Simulation summary

| Compound | Theory | Remark | Result | experimental value |
|---|---|---|---|---|
| ScAs/AlGaAs$_2$(001) | r²SCAN with HSE06 band edges | this method failed a lab check: a barrier's change between two contacts on one III–V crystal; this method failed a lab check: a barrier's change between two nitrides or other such compounds on Si or Ge | n-type barrier height 1.32 eV; p-type barrier height 0.420 eV | - |
| body-centered tetragonal In(101)/orthorhombic Si$_2$N$_2$O(010) contact | r²SCAN+rVV10 with HSE06 band edges | this method failed a lab check: a barrier's change between two metals on one substrate | n-type barrier height 4.17 eV; p-type barrier height 2.48 eV | - |
| Co(0001) on top of α-cristobalite-structured SiO$_2$(001) | r²SCAN+rVV10 with HSE06 band edges | - | n-type barrier height 3.42 eV | - |
| rhombohedral Ni$_3$S$_2$(01-12)/cubic GaAs(110) contact | r²SCAN+rVV10 with HSE06 band edges | this method failed a lab check: a barrier's change between two metals on one substrate | n-type barrier height 0.748 eV; p-type barrier height 0.558 eV | - |
| ML SnS/Ti$_3$C$_2$Cl$_2$ interface | r²SCAN+rVV10 with HSE06 band edges | this method failed a lab check: a barrier's change between two contacts, against spectra | n-type barrier height 1.57 eV; p-type barrier height 0.572 eV | - |
| fcc Rh(100)/tetragonal CuGaTe$_2$(103) contact | r²SCAN+rVV10 with HSE06 band edges | this method failed a lab check: a barrier's change between two metals on one substrate | n-type barrier height 1.04 eV; p-type barrier height 0.156 eV | - |
| Fm-3m Au(111) on P42/nmc ZrO2(100), fit 4 | r²SCAN+rVV10 with HSE06 band edges | this method failed a lab check: a barrier's change between two metals on one substrate | n-type barrier height 2.70 eV; p-type barrier height 2.99 eV | Au on ZrO2: Schottky barrier for electrons 3.5 eV (ALD film on (100) Si, internal photoemission) |
| fcc Al(100)/palmierite-type Sr$_3$V$_2$O$_8$(0001) contact, fit 2 | r²SCAN+rVV10 with HSE06 band edges | this method failed a lab check: a barrier's change between two metals on one substrate | n-type barrier height 1.42 eV; p-type barrier height 3.81 eV | - |